Calculated properties

pyridine adsorbed on bare bixbyite Y2O3(111), molecularly adsorbed at 0.52 per nm²
functional: r²SCAN+rVV10
shortest interfacial C-Y bond, adsorbate C to substrate Y: 3.04 Å
shortest interfacial N-Y bond, adsorbate N to substrate Y: 2.66 Å
largest change in d(C–N) from the free to the adsorbed molecule: 0.012 Å